DFT results

A nearest-neighbor Mg_Si–C_i pair in 4H-SiC (4H polytype, charge -1, spin 1/2, on the quasi-cubic site of Si, about Cs symmetry, nucleus: Si with 4 C at 1.82 to 1.91 Å, 3.28 Å from the atom with the most spin, mean of 2 alike) was studied in PBEsol on HSE06 geometries, where its net unpaired spin inside the atomic Voronoi polyhedron equals 0.007 electrons.
Within r²SCAN on HSE06 geometries, a nearest-neighbor Hf_Al–H_i pair in wurtzite AlN (charge +1, spin 1/2, about Cs symmetry, nucleus: Hf with 5 N at 2.03 to 2.92 Å and 1 H at 2.08 Å, part of the defect, 2.08 Å from the atom with the most spin) (remark: this charge is never the stable one) is found to have a net unpaired spin inside the atomic Voronoi polyhedron of 0.016 electrons.
A nearest-neighbor N_O–H_i pair in HfO2 (space group No. 29) (charge +1, spin 1/2, on the O site with 3 Hf at a mean 2.10 Å, about C1 symmetry, nucleus: Hf with 6 O at 2.02 to 2.21 Å and 1 N at 2.49 Å, 2.49 Å from the atom with the most spin) was studied in HSE06 (remark: this charge is never the stable one; the electron may be partly the host's own), where its net unpaired spin inside the atomic Voronoi polyhedron equals 0.024 electrons, its p contribution to the site's PAW-sphere spin magnetisation equals 0.004 electrons and its N_d↑ − N_d↓ in the atom's PAW sphere equals 0.011 electrons.
Within PBEsol on HSE06 geometries, Rh on Ti's site in rutile TiO2 (space group P42/mnm) (charge +2, spin 3/2, about C2 symmetry, nucleus: Ti with 6 O at 1.80 to 2.19 Å, 3.07 Å from the atom with the most spin, mean of 2 alike) (remark: the ground state is unsure) is found to have a net unpaired spin inside the atomic Voronoi polyhedron of 0.002 electrons.